Computed values

BeAl2SiN4 (I-42m, #121), at 600 K | r2SCAN | cubic force at classical thermal amplitudes (% of harmonic): 16 | 4ph percentage of the scattering rate of heat-carrying modes: 6 | Wigner coherence term as a percentage of total κ_L: 1
CsAg(NO3)2 (C2/m), holes | HSE06 + SOC (remark: The holes are so heavy that they may hop rather than move in bands, which the calculation assumes) | Seebeck coefficient at room temperature and a carrier concentration of 1e+18 cm⁻³: 798 uV/K | Seebeck coefficient at room temperature and a carrier concentration of 1e+19 cm⁻³: 600 uV/K | Seebeck coefficient at room temperature and a carrier concentration of 1e+20 cm⁻³: 401 uV/K | Seebeck coefficient at room temperature and a carrier concentration of 1e+21 cm⁻³: 199 uV/K